| crystal | space group | system | theory | remark | spin-spin dipolar zero-field splitting parameter D [MHz] | magnitude of the zero-field splitting parameter E (spin-spin contribution only) [MHz] |
|---|---|---|---|---|---|---|
| 4H-silicon carbide | P6₃mc, no. 186 | P–C complex (P_Si–Cᵢ), polytype: 4H, charge: +1, electron spin: 1, site: hexagonal Si, symmetry: ~Cs | PBEsol on HSE06 geometries | such values missed their lab check; not corrected for spin contamination; values under 150 MHz may be the supercell's | 1916 | 114 |
| diamond (carbon) | - | nitrogen–vacancy centre (NC–VC), defect charge -1, total spin 1, approximate point group C3v | HSE | such values missed their lab check; not corrected for spin contamination | 3401 | 0.00 |